Computed values

| compound | space group | method | result |
|---|---|---|---|
| copper sesquioxide | Fdd2, #43 | r²SCAN | calculated density 5.92 g/cm^3; cohesion energy 3.79 eV/atom |
| Mn$_4$AlSnGe | P4/nmm, #129 | r²SCAN | formation energy per atom -0.12 eV/atom |